{"formula": "AlN", "case": "sodium-on-aluminum substitution, charge +2, spin 1, about C3v symmetry, nucleus: Al with 4 N at 1.87 to 1.91 Å, 3.25 Å from the atom with the most spin, mean of 3 alike", "xc": "r2SCAN on HSE06 geometries", "remark": "the ground state is unsure; may be spin-contaminated; the isotropic part lacks core polarization", "isotropic component of the aluminum-27 hyperfine interaction [MHz]": 13.3, "²⁷Al anisotropic hyperfine constant b (A∥ = a + 2b) [MHz]": 0.48}
{"formula": "α-Al2O3", "sg": "R-3c", "case": "N on O's site next to Zn on Al's site, charge +1, spin 1/2, about C1 symmetry, nucleus: Al with 5 O at 1.86 to 1.96 Å and 1 N at 2.03 Å, 2.03 Å from the atom with the most spin", "xc": "DD-PBE0 on HSE06 geometries", "remark": "this charge is never the stable one; the isotropic part lacks core polarization", "isotropic component of the aluminum-27 hyperfine interaction [MHz]": -20.7, "²⁷Al anisotropic hyperfine constant b (A∥ = a + 2b) [MHz]": 0.80}